diamond (carbon), N_C–S_C, charge +1, atom: N with 3 C at 1.45 Å, part of the defect | PBEsol ΔSCF on r²SCAN geometries (remark: such values missed their lab check; one k-point can split like atoms by about 0.3 eV) | N 1s core-level binding energy shift relative to substitutional N on the C site in charge state +1 -3.42 eV
H adatoms on Al-terminated D023-ZrAl3(110), 1.47 nm² of surface per periodic cell | rev-vdW-DF2 (remark: lies above a mixture of thinner and denser layers in rev-vdW-DF2) | Φ at 10.2 adsorbates per nm² 4.68 eV | average Bader charge per adsorbate at a coverage of 10.2 nm⁻² -0.77 e | Φ at 14.3 adsorbates per nm² 4.84 eV | average Bader charge per adsorbate at a coverage of 14.3 nm⁻² -0.76 e | Φ at 16.3 adsorbates per nm² 4.98 eV | average Bader charge per adsorbate at a coverage of 16.3 nm⁻² -0.76 e
O interstitial near the amorphous Al2O3/amorphous InGa3Zn2O8 interface, site in a-InGa3Zn2O8 at 0.2 Å from interface no. 1, bound to 1 O in the +2 state and to 2 Ga plus 2 Zn in the -2 state, Fermi energy at the a-InGa3Zn2O8 valence band edge, vs. O2 molecules | DFT-r2SCAN (remark: one site in one model; its depth differs with its charge; not checked against measurements) | defect formation energy E_f for q = -1 1.79 eV | defect formation energy E_f for q = -2 2.62 eV
clean (-111)-oriented monoclinic ZrO2 surface, F atom (bonded to H, and to Zr of the surface; donating an H bond to O) of intact adsorbed HF, coverage 0.75 × 10¹⁴ cm⁻² | HSE06 ΔSCF on r²SCAN+rVV10 geometries (remark: not checked against measurements; at best metastable, as a reacted form is lower) | EB(F 1s) − EB(F 1s, F bonded to H in HF gas) -3.34 eV
o-hafnium oxide (No. 29), La_Hf–Ta_Hf, charge -3, spin 1/2, about C1 symmetry, nucleus: O with 2 Hf at 2.03 to 2.09 Å and 1 Ta at 2.09 Å, 2.09 Å from the atom with the most spin | r²SCAN on HSE06 geometries (remark: the electron may be partly the host's own) | eQV_zz/h at the ¹⁷O nucleus 2.31 MHz | Voronoi atomic spin population ρ 0.037 electrons
amorphous indium zinc oxide with an atomic In:Zn ratio of 5:1, In atom (neighbours O at 2.09, 2.13, 2.18, 2.18 and 2.18 Å; H at 1.87 Å; nearest metal In at 3.13 Å; 1.87 Å from the defect) at an O vacancy with one H 3.7 Å away (charge -1; as H on metal; the missing O was bonded to 3 In; the metals nearest to the vacant site are In at 1.9 Å, In at 2.0 Å, In at 2.4 Å, In at 2.7 Å and Zn at 4.0 Å) | LAK on r²SCAN geometries (remark: such values missed their lab check, which had only other elements; a learned potential made the glass; the structure isn't a minimum in HSE06; it may ionize in a larger cell; metals trap two of the electrons, and in HSE06 such forms are almost never as stable as charge +1) | ¹¹⁵In NMR quadrupolar coupling parameter C_Q 152 MHz | EFG tensor asymmetry 0.77
Al-site Ti in the Σ5 (210)/[001] symmetric tilt GB of NiAl with the CsCl structure, 1.36 at/nm² of solute | r²SCAN + Landauer transport (remark: this method missed its lab check on pure metals' clean boundaries; may not be converged) | added area-specific resistance vs. the undoped boundary 0.089 fΩ m² | AR 0.906 fΩ m² | average electron reflection coefficient 48.0 % | area-normalised Landauer conductance, G/A 0.5294 ×10¹⁵ S/m²
2H-aluminum nitride, As_Al defect, overall spin moment 1 μB when the defect charge is -1, 0 μB when it is -2 | DFT-r2SCAN (remark: one charge is never the lowest (negative U); this method missed its lab check) | (-/2-) double acceptor level above the valence band 3.97 eV | (-/2-) double acceptor level below the conduction band 0.93 eV
otherwise unpassivated GaSb(110) surface, reaction PH2* + H* → PH* + H2(g) (elimination from an adsorbed fragment; the group's H leaves with the other site's H) at two bonded surface atoms (Ga-PH2 and Sb-H), cell cross-section 1.58 nm² parallel to the surface | rev-vdW-DF2//r²SCAN+rVV10 (remark: not checked against measurements) | ΔE to the non-interacting products (reaction energy) 0.33 eV | ΔEr to the adsorbed product state, prior to desorption 0.29 eV | desorption energy of the volatile product 0.04 eV
substitutional N on an O site near the amorphous HfO2/amorphous InGaZn4O7 interface, 0.8 Å from interface 2 in a-InGaZn4O7, coordinated by 1 Hf, 1 In and 2 Zn | DFT-r2SCAN (remark: one site in one model; the glass itself may hold the carrier; includes a wider rearrangement of the stack; not converged with the cell's size; the same calculation in HSE06 missed its lab check) | thermodynamic charge-state transition energy (+5/+4) measured from the valence band top of amorphous InGaZn4O7 0.49 eV | thermodynamic charge-state transition energy (+4/-1) measured from the valence band top of amorphous InGaZn4O7 1.17 eV
rutile germanium dioxide (No. 136), Rh_Ge defect, lowest-energy configuration for each charge state | DD-r²SCAN (remark: not checked against measurements) | relaxation volume at charge -1, Fermi level at the top of the valence band 5.5 Å³ | ΔV_rel (q = -1, EF = EC) -2.9 Å³ | change in formation energy per unit tensile biaxial strain in the (001) plane for charge state -1 with the Fermi level at the valence band maximum -85 meV/% | slope of defect formation energy vs. tensile strain, uniaxial stress along [100], charge -1, Fermi level at the valence band edge -22 meV/%
free-standing θ-Al2O3(010) slab (C2/m) with 12 cation layers, indices in the a, b, c = 11.8, 2.9, 5.6 Å setting, adsorbate-free | r²SCAN+rVV10 (remark: not checked against measurements) | average cation Bader charge in cation layer 1 from the surface (averaged over both surfaces) 2.49 e | average cation Bader charge in cation layer 2 from the surface (averaged over both surfaces) 2.49 e | average cation Bader charge in cation layer 3 from the surface (averaged over both surfaces) 2.51 e | average cation Bader charge in cation layer 4 from the surface (averaged over both surfaces) 2.50 e | average cation Bader charge in cation layer 5 from the surface (averaged over both surfaces) 2.50 e | average cation Bader charge in cation layer 6 from the surface (averaged over both surfaces) 2.50 e
amorphous SiO2 with 4.1 F per nm², ligand transfer F* + Al(C2H5)3 → C2H5* + AlF(C2H5)2, which hands C2H5 to a top Si atom (originally bonded to 3 O and 1 F), 1.45 nm² cell | transition-state theory on rev-vdW-DF2//r²SCAN+rVV10 (remark: r2SCAN+rVV10 missed its lab check on barriers; a higher saddle may lie on the way; one patch of a glass that a learned potential made; the surface is metastable, as it has a lower form) | common logarithm of the elementary-step rate constant in s⁻¹ at 150 °C, referenced to the adsorbed state 1.6 | common logarithm of the elementary-step rate constant in s⁻¹ at 250 °C, referenced to the adsorbed state 3.6 | common logarithm of the elementary-step rate constant in s⁻¹ at 350 °C, referenced to the adsorbed state 4.9
one Sc atom on free-standing graphene with a divacancy rebuilt as three pentagons and three heptagons, where it lands, in a periodic sheet of 70 atoms | r²SCAN+rVV10 | work function of the face carrying the atom 3.22 eV
Ta2C (P-3m1), dissolved V, rich limits set by the pure elements or spontaneous vacancies, ignoring other compounds | PBEsol on r²SCAN geometries (remark: the same calculation in r2SCAN missed its lab check) | activation energy for Ta-vacancy-mediated diffusion at equilibrium under Ta-rich conditions, referenced to the most stable site 8.84 eV | equilibrium activation energy for diffusion by the Ta vacancy mechanism, relative to its most stable site (C-rich limit) 7.84 eV
the reaction Ru(EtCp)(dmpd)(g) + CH3OH(g) → Ru(s) + Hdmpd(g) + EtCpH(g) + HCHO(g), EtCpH: 1-ethylcyclopentadiene, Hdmpd: 2,4-dimethyl-1,3-pentadiene, dmpd: 2,4-dimethylpentadienyl | CCSD(T) with measured sublimation enthalpies | enthalpy change of the reaction at 298 K 0.74 eV
aqueous cleavage of the Si-H bond of SiH-H on an edge of a ten-atom cage cut from silicon and capped with H, as on a (100) face (a cluster model of silicon) by HF2⁻ with NH4⁺, microsolvated by 3 additional H2O, c(preassociated etchant) = 1 mol/L, associative path | B3LYP-D4/C-PCM (remark: this method missed its lab check) | free energy difference at 25 °C between the two points that fix the ωB97M-V barrier (upper minus lower) 104.1 kJ mol⁻¹
the reaction Ir(acac)3* → Ir(CH3C(O)CC(CH3)O)(acac)2* + H* on Ir(211) precovered with 1.1 acac per nm², 1.82 nm² cell, acac: acetylacetonate | harmonic transition-state theory on rev-vdW-DF2 (remark: this method missed its lab check on clean surfaces' barriers; may be too fast, as any rise to the separated fragments isn't counted) | lg(k_fwd/s⁻¹) at 200 °C 4.8 | lg(k_fwd/s⁻¹) at 300 °C 6.3 | lg(k_fwd/s⁻¹) at 400 °C 7.4
beta-gallium oxide (No. 12), Pd_Ga defect, charge 0, spin 1/2, on the Ga site with 6 O at a mean 2.00 Å, about C1 symmetry, nucleus: O with 2 Ga at 1.84 to 1.95 Å and 1 Pd at 2.02 Å, 2.02 Å from the atom with the most spin | PBEsol on HSE06 geometries | isotropic part of the ¹⁷O hyperfine tensor -21.2 MHz | A_dip(¹⁷O) (A∥ = A_iso + 2A_dip) -5.59 MHz | eQV_zz/h at the ¹⁷O nucleus 6.65 MHz | Voronoi atomic spin population ρ 0.032 electrons
SiMe4 adsorbed on GaN(0001), with NH2 on three in four of the top Ga atoms and NH3 on the rest, coverage 0.95 per nm², intact | r²SCAN+rVV10 (remark: the slab has an unscreened polarization field) | adsorption-induced deformation energy of the surface 0.00 eV | E(adsorbate in adsorbed geometry) − E(relaxed free adsorbate) 0.01 eV | interaction energy between the deformed adsorbate and the deformed surface -0.36 eV | E_ads,nl (nonlocal dispersion part of the adsorption energy) -0.26 eV
the reaction Ti(N(CH3)2)4* → Ti(CH3NCH2)(N(CH3)2)3* + H* on Si-terminated C54-TiSi2(111) precovered with 8.8 Si per nm², 1.82 nm² cell | harmonic transition-state theory on rev-vdW-DF2 (remark: this method missed its lab check on clean surfaces' barriers; the search may have missed a lower arrangement of the layer; may be too fast, as any rise to the separated fragments isn't counted) | lg(k_fwd/s⁻¹) at 200 °C 2.2 | lg(k_fwd/s⁻¹) at 300 °C 4.1 | lg(k_fwd/s⁻¹) at 400 °C 5.4 | log₁₀ of the surface reaction probability per collision from the gas phase at 300 °C -2.6
2×1-reconstructed Si(001) with all other surface sites terminated by H, reaction CH3* + H* → CH4(g) (recombinative desorption) at facing atoms of two dimer rows (Si-CH3 and Ge-H), calculated in a cell of 2.36 square nanometers | HSE06-D3(BJ)//r²SCAN+rVV10 (remark: not checked against measurements) | E(separated products) − E(initial state) 1.87 eV | surface reaction energy before desorption of the gaseous product 1.70 eV | energy of desorption of the volatile reaction product 0.17 eV
amorphous multicomponent oxide with In, Ga and Zn cations in a mole ratio of 1:1:2, O atom (bonded to 2 In and 2 Ga; to 1 In and 2 Ga without the defect; 3.05 Å from the defect) at an O vacancy (charge +2; the missing O was bonded to 1 In and 2 Zn; nearest metals Zn at 2.0 Å, Zn at 2.4 Å, In at 2.7 Å, Ga at 3.1 Å and Ga at 3.5 Å) | LAK on r²SCAN geometries (remark: such values missed their lab check; a learned potential made the glass) | ¹⁷O C_Q -3.39 MHz
single Ta atom adsorbed on monolayer hexagonal BN, without surface reaction | DFT-PBEsol (remark: the same calculation in r2SCAN+rVV10 missed its lab check) | E_bind vs. free atom (> 0 if bound) 1.12 eV